First-principles data

Within PBEsol, GaLuPd (Pnma, no. 62) (r2SCAN structure, axes b < a < c) is found to have a ballistic conductance per area (across the (111) plane) of 0.581 ×10¹⁵ S/m².
Within DLPNO-CCSD(T)/CBS//B3LYP-D4 plus ωB97M-V/SMD solvation, the aqueous-phase reaction of H3PO4 with Si(OSiH3)4 to form Si(OSiH3)3(OP(O)(OH)2) and SiH3(OH) (undissociated molecules at 1 mol/L in pure water, no explicit solvent) (remark: checked against only a few measurements) is found to have a Gibbs energy of reaction at 25 °C of 16.2 kJ/mol.
Within r2SCAN, an O atom (of a hydroxyl; neighbours In at 2.16 Å (which has 6 O), Zn at 2.16 Å (5 O), Zn at 2.18 Å (5 O); H at 0.966 Å; 0.97 Å from the defect) at interstitial H (charge +1; as a hydroxyl; nearest metals Zn at 2.6 Å, Zn at 2.6 Å, In at 2.6 Å, Zn at 2.8 Å and Zn at 2.8 Å) in amorphous In-Ga-Zn-O (In:Ga:Zn = 5:1:6) (remark: such values missed their lab check; a learned potential made the glass; includes a lasting rearrangement of the glass) is found to have a quadrupole coupling C_Q of ¹⁷O of -7.04 MHz and a field-gradient asymmetry η of 0.61.
Within ωB97M-V/C-PCM//B3LYP-D4 with no outer waters, the ligand exchange [Co(H2O)6]²⁺ + C6H4NO2⁻ ⇄ [Co(C6H4NO2)(H2O)4]⁺ + 2 H2O in aqueous medium (ligand, in any protonation state: picolinate) (remark: the same calculation in ωB97M-V/SMD missed its lab check) is found to have a log10 of the binding constant at 25 °C of 17.1.
magnesium-doped HfO2, monoclinic P21/c polymorph, 9.38% cation-site substitution, 4.69% of O sites vacant as compensation (stress-free, one quasi-random Hf29Mg3O61 cell) was studied in r2SCAN (remark: not checked against measurements), where its shortest edge of the pseudocubic cell equals 5.126 Å, its middle edge of the pseudocubic cell equals 5.135 Å and its longest edge of the pseudocubic cell equals 5.285 Å.
Within r2SCAN, Hf0.5Zr0.5O2, tetragonal, S.G. P42/nmc (clamped to the polar phase's (001) plane at 0% biaxial strain, in its own lowest orientation, one quasi-random Hf16Zr16O64 cell) (remark: the same calculation in r2SCAN+rVV10 missed its lab check) is found to have an energy relative to the polar Pca21 film of 60.0 meV per formula unit.
Within r2SCAN, substitutional manganese on the aluminum site in cubic AlAs is found to have a distance from the Mn atom to its nearest neighbour, As (charge 0) of 2.48 Å, a displacement of the Mn atom from the lattice site (charge 0) of 0.03 Å, a distance from the Mn atom to its nearest neighbour, As (charge -1) of 2.50 Å and a displacement of the Mn atom from the lattice site (charge -1) of 0.03 Å.
the gas-phase reaction Ti(OMe)3(OtBu) → Ti(OH)(OMe)3 + Me2C=CH2 was studied in transition-state theory on ωB97M-V//PBE0-D3(BJ) (remark: not checked against measurements), where its log10 of the high-pressure rate constant in s⁻¹ (200 °C) equals -11.4, its log10 of the high-pressure rate constant in s⁻¹ (300 °C) equals -7.0 and its log10 of the high-pressure rate constant in s⁻¹ (400 °C) equals -3.9.